Simulation summary

We ran PBEsol on Ag2HgSeSiTe3 (space group Cm, no. 8) (remark: doubtful: it relaxed to a cell whose proportions differ from the given one's by over 8%) and found that its volume is 29 Å3/atom.
When the (100) surface plane of Mo3NbTaW (space group P21/m, no. 11) (13.5 Å thin film) is calculated with HSEsol (remark: doubtful), the density of states N(E) averaged over approximately E_F ± 0.2 eV is 0.504 states/eV per atom.
When the neutral H interstitial in Al3Cu2Ir2Ni (space group Cmm2, no. 35) (32 atoms per supercell, pure elements as reference) is calculated with MS-B86bl (remark: doubtful: it includes the strain energy of another functional's geometry), the formation energy is 0.7 eV.
We ran r2SCAN on substitutional Mo on the W site (site 1 of 2) in Mn3O6W (space group R-3, no. 148) (sublattice concentration 1/4) (remark: not the ground state) and found that its net spin magnetisation per cell is 60 Bohr magnetons, its largest local magnetic moment (spin contribution) is 4.477 Bohr magnetons and its 50th-percentile optical transition energy is 3.458 eV.
When GaNi4V (space group P-1, no. 2) is calculated with PBEsol (remark: doubtful: it relaxed to a cell whose proportions differ from the given one's by over 8%), the volume is 11 Å3/atom.
We ran B3PW91 on monoclinic InVO4 (space group C2/m) and found that its calculated widest DOS gap near the Fermi level E_F is 4.941 eV and its calculated highest occupied to lowest unoccupied eigenvalue gap is 4.941 eV.
We ran rVV10 on neutral interstitial W in Mo2Se8VW (space group P3m1, no. 156) (periodic cell with 36 atoms) and found that its density of states N(E) averaged over approximately E_F ± 0.4 eV is 0.108 states/eV per atom, its net spin magnetisation per cell is 0.000 Bohr magnetons and its largest local magnetic moment (spin contribution) is 0.000 Bohr magnetons.
We ran HSE12 on the (110) surface plane of AlTi2W (space group Fm-3m, no. 225) (6.7 Å thin film) and found that its density of states N(E) averaged over approximately E_F ± 0.2 eV is 0.391 states/eV per atom.
When the (110) surface plane of ordered Ba0.25Sr0.75S (space group P4/mmm, no. 123) (9.1 Å thin film) is calculated with HSE06, the calculated band gap is 3.4 eV.
When the (11-20) surface of Rb2K2CdP2 (space group R-3m) (5.8 Å film) is calculated with MACE-MPA-0 (machine-learned potential), the surface energy γ is 0.2 J/m².
We ran MACE-MPA-0 (machine-learned potential) on La2Y4Sn3O2 (space group I4/mmm) and found that its C44 is 30.09 GPa, its Poisson's ratio from the Hill-averaged bulk and shear moduli is 0.254, its longitudinal wave velocity of the polycrystalline aggregate is 4.208 km s⁻¹, its v_t (polycrystal) is 2.417 km s⁻¹ and its θ_D from the mean sound velocity is 270.2 K.
When substitutional Cd on the Al site in Al2As4Sr3 (space group C2/c, no. 15) (sublattice concentration 1/8) is calculated with r2SCAN, the substitutional energy is 1.5 eV.
When a film, in (10-10) orientation, of RhSb2Sr6 (~8 Å thick, indexed on the ordered crystal's axes) is calculated with PBEsol+D3(BJ)-ATM, the calculated band gap is 0.0 eV.
We ran MACE-MPA-0 (machine-learned potential) on substitutional Se on the As site in AsP3Si2Zn2 (space group C2, no. 5) (sublattice concentration 1/4) and found that its substitutional energy is -0.1 eV.
We ran SevenNet-0 (machine-learned potential) on ScTaCo2Bi2 (space group Pmn21) and found that its K_0 is 116 GPa.
When substitutional As on the S site (site 5 of 6) in Cd2Hg3S6Zn (space group P3m1, no. 156) (sublattice concentration 1/24) is calculated with r2SCAN, the substitutional energy is 2.2 eV.
When a 2D sheet of CdPb3SSe3 (space group Imm2, no. 44) (1-layer) is calculated with rVV10 (remark: doubtful), the ionisation energy is 4.8 eV.
We ran HSE06 on P substituting for S (5-fold site) in In3S4 (space group P-1) (1 in 20) (remark: doubtful: the cells may differ in a second way, such as a distortion that only some of them made, so their differences needn't come from the stated change) and found that its density of states N(E) averaged over approximately E_F ± 0.4 eV is 0.078 states/eV per atom.
We ran HSE06 on Sn substituting for Ag (3-fold site) in Ag4TeO4S (space group P213) (1 in 16) and found that its calculated widest DOS gap near the Fermi level E_F is 1.733 eV and its calculated highest occupied to lowest unoccupied eigenvalue gap is 0.000 eV.
We ran HSE06 on the (10-10) surface plane of GaYZn2 (space group P63/mmc, no. 194) (3.7 Å thin film) (remark: doubtful: it includes the strain energy of another functional's geometry) and found that its surface energy γ is 1.4 J/m².
We ran r2SCAN on a neutral Pt vacancy (5-fold site) in AuGa4Pt3Y2 (space group P-4m2, no. 115) (30 atoms per supercell, pure elements as reference) and found that its formation energy is 2.4 eV.
We ran PBEsol on the (10-11) surface of Ta7V6 (space group R-3m) (12.9 Å film) and found that its E_vac − E_F is 4.1 eV.
When the (001) surface of CrRh2Te4 (space group C2/m) (17.8 Å film) is calculated with PBEsol+DMFT, the largest long-lived d-shell local moment in the paramagnetic state is 3.468 Bohr magnetons and the maximum instantaneous local moment of a d shell is 3.688 Bohr magnetons.
When SbSiTe3 (space group R-3, no. 148) is calculated with HSE12s, the electron band mass is 0.14 m0.
When PdAuAl2 (space group Pmn21) is calculated with PET-OMat-S (machine-learned potential) (remark: doubtful: the cell and its end members may not have kept one structure), the enthalpy of mixing ΔH_mix from the Pnma end members AuAl and PdAl is -12.68 meV atom⁻¹.
When the (11-20) surface plane of Cl6IrMgRb (space group P312, no. 149) (9.4 Å thin film) is calculated with r²SCAN+SOC (remark: doubtful: it includes the strain energy of another functional's geometry), the surface energy γ is 0.4 J/m².
We ran PBEsol on GeO4Pb (space group Pnc2, no. 30) and found that its formation energy is -1.3 eV per atom.
When the (001) surface of Ca3Cu4Ga4 (space group I-43m) (11.1 Å film) is calculated with HISS, the E_vac − E_F is 4.3 eV.
We ran N12 on Al2CuNiPt2Ti2 (space group P-4m2, no. 115) and found that its density of states N(E) averaged over approximately E_F ± 0.4 eV is 0.610 states/eV per atom.
We ran HSE06 on the (110) surface of AcOH (space group F-43m) (4.1 Å film) and found that its surface energy γ is 0.6 J/m².
When Ag2O6PTa (space group C2/m, no. 12) is calculated with PBEsol (remark: doubtful), the hole conductivity effective mass (directional harmonic mean) is 6.620 m0.
When CaIn4O9Sr2 (space group R32, no. 155) is calculated with SevenNet-0+D3(BJ) (machine-learned potential), the volume is 15 Å3/atom.